Computed values

MnSc2Se4 (No. 227) / r²SCAN, by a search for non-collinear orders / net magnetic moment (non-collinear calculation) 0.00 μB per formula unit
Ni3(O2)4 (No. 148) / r²SCAN, by a search for non-collinear orders / net magnetic moment (non-collinear calculation) 0.00 μB per formula unit
gamma-Ni2SiO4 / r²SCAN+U, by a search for non-collinear orders / net magnetic moment (non-collinear calculation) 0.00 μB per formula unit
Zr2Fe3Al (P63/mmc) / r²SCAN, by a search for non-collinear orders / net magnetic moment (non-collinear calculation) 0.00 μB per formula unit